Computed values

Task: estimate the r2SCAN ΔSCF on r2SCAN+rVV10 geometries result for a surface Ru atom (bonded to 2 H and 9 Ru, and to O of the adsorbate; level with the adsorbate-free surface's top heavy atom) beside reacted AlMe2(OiPr) (split into C4H10AlO (on Ru) and CH4 (with H from the slab, with no bond to the surface)) on H/Ru(0001) (1 ML, fcc hollow) (θ = 0.99 nm⁻²) (remark: its lab check passed, but had no case like this; other products may be lower).
Answer: ruthenium 3d5/2 electron binding energy below the Fermi level after calibration against a single experimental peak 279.97 eV, Ru 3d5/2 BE shift from the substrate signal -0.02 eV, Ru 3d5/2 initial-state shift vs. the substrate line 0.07 eV and final-state relaxation term in BE(Ru 3d5/2) − BE(substrate Ru 3d5/2) -0.09 eV